First-principles data

Ti4Mn3Rh (space group P4/mmm, tetragonal), uniaxial [110] strain of -4.5%, laterally clamped / GGA-PBEsol / density of electronic states g(E) within roughly 0.2 eV on either side of the Fermi level: 0.783 states/eV per atom / strain-induced change in total energy: 27.64 meV/atom / uniaxial stress (tension positive): -15.51 GPa
ordered NaHgGe0.5Sn0.5 (space group P-6m2, hexagonal) / r2SCAN+SOC / density of electronic states g(E) within roughly 0.2 eV on either side of the Fermi level: 0.296 states/eV per atom
Tm3PbGe (space group Pm-3m, cubic) / LDA / density of electronic states g(E) within roughly 0.2 eV on either side of the Fermi level: 4.750 states/eV per atom / near-EF spin polarization: -93.49 % / largest atomic spin magnetic moment: 1.460 μ_B
La2Ir5PtCd (space group Cm, monoclinic) / r²SCAN / density of electronic states g(E) within roughly 0.2 eV on either side of the Fermi level: 0.825 states/eV per atom